Computed values

Q: What does r2SCAN+rVV10 give for trigonal CsGeAsCl6 [P312, no. 149]?
A: The in-plane (ab) hole effective mass is 25 m_e and the c-axis hole mass mh,c is 30 m_e.

Task: estimate the r²SCAN result for Sr2CaPd2 [P4/mbm].
Answer: reflectance (λ = 450 nm) 44 %, reflectance (λ = 550 nm) 53 %, reflectance (λ = 633 nm) 51 % and reflectance (λ = 650 nm) 52 %

Q: What does r²SCAN give for monoclinic barium calcium rhodium oxide (Ba3CaRh2O9) [C2/c, no. 15]?
A: The number of 5p electrons per barium atom in filled states is 5.9, the centre of gravity of the occupied Ba 5p states with respect to the Fermi energy is -11.69 eV, the number of 4d electrons per rhodium atom in filled states is 6.7, the centre of gravity of the occupied Rh 4d states with respect to the Fermi energy is -4.46 eV, the number of 2p electrons per oxygen atom in filled states is 5.1 and the centre of gravity of the occupied O 2p states with respect to the Fermi energy is -2.92 eV.

Task: estimate the r²SCAN result for cubic Ba2YbSeO6 [Fm-3m, no. 225].
Answer: net spin moment 0.00 Bohr magnetons per atom

Task: estimate the r²SCAN result for tetragonal AcRePO [P4/nmm, no. 129].
Answer: number of 3p electrons per phosphorus atom in filled states 3.5, centre of gravity of the occupied P 3p states with respect to the Fermi energy -4.26 eV, number of 2p electrons per oxygen atom in filled states 4.5 and centre of gravity of the occupied O 2p states with respect to the Fermi energy -3.50 eV

Q: What does r²SCAN give for rhombohedral Rh4AsP [R-3m, no. 166]?
A: The unscreened plasma energy of the conduction electrons is 6.23 eV, the lowest unscreened intraband plasma energy over electric-field directions is 5.96 eV, the energy of the lowest plasmon mode is 22.09 eV, the solar absorptance of an opaque sample is 41 %, the visible light transmission (VLT) through a 10 nm film is 26 % and the spectral width of the hyperbolic regime is 0.00 eV.

Q: What does r²SCAN give for tetragonal tungsten nickel boride (W2NiB2) [P4/mbm, no. 127]?
A: The plasma frequency ωp is 4.48 eV, the RMS Fermi velocity is 4.84 ×10⁵ m/s, the product of resistivity and mean free path is 12.3 ×10⁻¹⁶ Ω m², the ωp,min is 4.30 eV, the max. plasma freq. is 4.57 eV and the resistivity scaling figure of merit ρλ for the best axis is 11.9 ×10⁻¹⁶ Ω m².

Task: estimate the r²SCAN result for monoclinic magnesium manganese selenide (Mg4MnSe5) [C2/m, no. 12].
Answer: Vzz at the Mn nucleus 0.041 ×10²¹ V/m², electric field gradient asymmetry η at the manganese nucleus 0.58, magnitude of the Mn quadrupole coupling constant 0.331 MHz and highest zero-field quadrupole resonance frequency of the Mn nuclei 0.094 MHz

Q: What does r2SCAN+U give for alluaudite-type AgNi3(HPO4)2(PO4)?
A: The number of 4d electrons per silver atom in filled states is 9.9, the centre of gravity of the occupied Ag 4d states with respect to the top of the valence band is -1.23 eV, the number of 3d electrons per nickel atom in filled states is 8.2, the centre of gravity of the occupied Ni 3d states with respect to the top of the valence band is -3.06 eV, the number of 1s electrons per hydrogen atom in filled states is 0.4 and the centre of gravity of the occupied H 1s states with respect to the top of the valence band is -8.64 eV.

Q: What does HSE give for monoclinic tantalum fluoride (TaF5) [C2/m, no. 12]?
A: The calculated minimum direct energy gap is 7.83 eV, the calculated band gap with SOC is 7.80 eV and the calculated lowest direct energy gap with spin–orbit effects is 7.80 eV.

Task: estimate the r2SCAN shifted to the HSE06 gap result for orthorhombic Ag2PbSiS4 [I222, no. 23].
Answer: long-wavelength limit of the optical refractive index n∞ 2.71, electronic contribution to the dielectric constant 7.36, refractive index at 589 nm 2.99, optical birefringence (λ → ∞) 0.042, 589 nm birefringence 0.204 and energy at which direct absorption first reaches 1 per micrometre 1.80 eV

Q: What does r²SCAN give for cubic YScIr2 intermetallic [Fm-3m, no. 225]?
A: The Sc–Ir nearest-neighbor distance is 2.87 Å and the Y–Ir nearest-neighbor distance is 2.87 Å.